DFT results

When Sn2Co2Hf in Pmmn is calculated with r2SCAN, the plasma frequency ωp is 3.16 eV, the square root of the mean-square Fermi velocity is 5.05 ×10⁵ m/s, the interconnect figure of merit ρλ is 26.6 ×10⁻¹⁶ Ω m², the lowest free-carrier plasma energy is 1.38 eV, the maximum plasma energy ħω_p is 3.91 eV and the figure of merit ρλ along the optimal transport axis is 17.0 ×10⁻¹⁶ Ω m². We ran r2SCAN+rVV10 on BiTl3Sb2Te6 in C2/m and found that its conduction-band effective mass is 0.14 mₑ. We ran r2SCAN on Ta3TiCa4N8 in R-3m and found that its volume-specific absorption cross-section σ_abs/V of a small sphere in H₂O (400–700 nm) is 11 μm²/μm³ and its volume-specific absorption cross-section σ_abs/V of a small sphere in H₂O (700–1350 nm) is 23 μm²/μm³. When AlMg11Ca in C2/m is calculated with r2SCAN, the theoretical Eg is 0.00 eV. When Al8AgY2 in P4/mmm is calculated with r2SCAN, the incompressibility is 80 GPa. We ran r2SCAN on Sc2FeCo2 in Immm and found that its elastic tensor component C11 is 163 GPa, its elastic tensor component C12 is 123 GPa, its elastic tensor component C13 is 68.7 GPa, its elastic tensor component C22 is 189 GPa, its elastic tensor component C23 is 63.1 GPa and its elastic tensor component C33 is 181 GPa. We ran r2SCAN+rVV10 on Ga2HgLi2Cl6 in P-1 and found that its effective mass of electrons at an angle of 12° to [1−1−1] is 0.43 mₑ, its electron effective mass me* at 21° from a is 2.5 mₑ and its conduction-band effective mass 20° off the ac-plane normal is 6.1 mₑ. When C21H14O2S in P21 is calculated with r2SCAN+rVV10, the hole effective mass along the a axis is 4.5 mₑ and the b-axis hole mass mh,b is 14 mₑ. We ran r2SCAN on PuAl3 in R-3m and found that its ρ × λ (worst axis) is 50.1 ×10⁻¹⁶ Ω m². When PaLi2K2Se4 in C2/m is calculated with r2SCAN+rVV10, the B/G ratio is 1.79, the longitudinal sound velocity is 3.53 km/s, the shear-wave speed cs is 2.00 km/s, the average sound velocity is 2.22 km/s, the θD is 223 K and the κ_min is 0.48 W/(m·K). When Ti3Pr2O8Cl2 in Pbcn is calculated with r2SCAN, the heat of formation is -3.35 eV/atom. We ran r2SCAN on Y4NS2 in R-3m and found that its number of electrons per f.u. not assigned to any atom is 0.43.